rev-vdW-DF2 run on Hf3Se4Te2 [C2/m], neutral Se_i defect, 27-atom supercell, referenced to the pure elements (remark: doubtful: it includes the strain energy of another functional's geometry) finished: defect formation energy = 1.62 eV
DFT (PBEsol) run on PtAu2 [I4/mmm], neutral Pt-on-Au antisite, 27-atom cell, Pt-rich finished: defect formation energy = 0.16 eV
DFT (r2SCAN) run on NiCo14Ir [P4/mmm], neutral V_Co defect (site 1 of 5), 32-atom supercell, referenced to the pure elements finished: defect formation energy = 1.91 eV
DFT (r2SCAN) run on In5As3Sb2 [C2/m], neutral H_i defect, 30-atom supercell, referenced to the pure elements finished: defect formation energy = 0.34 eV
DFT (PBEsol) run on Al3GaN3P [Cm], neutral O_i defect, 32-atom supercell, referenced to the pure elements finished: defect formation energy = -1.34 eV
r2SCAN+rVV10 run on Al2Ti5N3 [R-3m], neutral Al_Ti defect (site 2 of 3), 40-atom supercell, referenced to the pure elements finished: defect formation energy = 2.07 eV
WC run on ReCoSr2O6 [P2_1/c], neutral V_O defect (site 2 of 3), 40-atom supercell, referenced to the pure elements (remark: not the ground state; doubtful: it includes the strain energy of another functional's geometry) finished: defect formation energy = 4.69 eV
PET-MAD-S 1.6 (machine-learned potential) run on TiTa5C5Si [Cm], neutral H_i defect, 36-atom supercell, referenced to the pure elements finished: defect formation energy = 0.39 eV
hybrid DFT (HSE06) run on Zn3Cd3S4Se2 [P1], neutral V_Cd defect (next to 2 S and 2 Se), 36-atom supercell, referenced to the pure elements (remark: doubtful: it includes the strain energy of another functional's geometry) finished: defect formation energy = 4.26 eV
DFT (LDA) run on AlInPAs [P-4m2], neutral Al_As defect, 32-atom supercell, referenced to the pure elements (remark: doubtful: it includes the strain energy of another functional's geometry) finished: defect formation energy = 2.67 eV
hybrid DFT (HSE06) run on Al7Au3Ca [R-3c], neutral V_Al defect (9-fold site), 44-atom supercell, referenced to the pure elements (remark: doubtful: it includes the strain energy of another functional's geometry) finished: defect formation energy = 2.28 eV
DFT (PBEsol) run on Al3Ag5 [C2/m], neutral V_Ag defect (site 3 of 3), 24-site supercell, μ_Ag at the Ag-rich limit finished: defect formation energy = 0.78 eV